orthorhombic Ba3NiTe4 (Pmmm, #47) | r²SCAN (remark: the magnetic order is undecided) | maximum on-site magnetic moment: 0.55 μ_B | magnetisation μ_0M: 0.02 T | modulus of the electron spin polarization P(E_F): 43 % | FM stabilisation energy against the most favourable competing order: 1 meV per magnetic atom
FeAlRh2O6 (P-6m2) | LDA+U | spin-spiral twist rate from the generalised Bloch theorem: 758 ° per nm
triclinic NbO(SeO3)F (P1, #1) | r2SCAN+rVV10 | calculated smallest direct gap: 3.65 eV
tetragonal Sc2WFeOs4B2 (P4/mbm, #127) | r²SCAN | bulk modulus B_0: 266 GPa
orthorhombic TiP2S6 (Fdd2, #43), (010) facet | r²SCAN | specific surface energy: 0.17 J/m^2
monoclinic Hf4Zr3N (C2, #5) | r²SCAN | volume: 20.4 Å3/atom
Bi2SiS5 (Pna21) | r2SCAN+rVV10 | volume: 26.1 Å3/atom
rhombohedral La2FeAlO6 (R-3, #148) | r2SCAN+U | mass of O2 liberated in step 1 per unit mass of starting material: 5.3 %
tetragonal MnPdZn (P4/mmm, #123) | r²SCAN | net magnetic moment μ: 0.00 μB/atom
Mg3VO4 (Pm-3m) | HSE | calculated electronic band gap: 2.88 eV
trigonal Cu5C2S (P3, #143) | r²SCAN | volume: 12.6 Å3/atom
hexagonal YScVFe3 (P6_3mc, #186) | r²SCAN | volume: 16.5 Å3/atom
orthorhombic MnAl3Ge (Cmcm, #63) | r²SCAN | net magnetic moment μ: 0.00 μB/atom
tetragonal Mn4GeSe2 (I4/mmm, #139) | r2SCANh | calculated electronic band gap: 1.62 eV
Li3Mn4CuP4 (Pccm) | r²SCAN | E_form: -0.66 eV atom⁻¹
rhombohedral NaFeO2 (sodium ferrite) (R32, #155) | r²SCAN | bulk modulus B_0: 66 GPa